Within HSE06 on r2SCAN geometries, an H atom (neighbours In at 1.94 Å (which has 4 O), In at 1.97 Å (4 O); nearest O at 2.66 and 2.71 Å) at an O vacancy holding one H (charge +1; as H on metal; the missing O was bonded to 4 In; nearest metals In at 2.2 Å, In at 2.3 Å, In at 2.5 Å, In at 2.5 Å and Ga at 3.5 Å) in a-InGaZnO4 (low density, 5.53 g/cc) (remark: such values missed their lab check, which had only other elements; a learned potential made the glass) is found to have a quadrupole coupling C_Q of ²H of -0.032 MHz and a field-gradient asymmetry η of 0.75.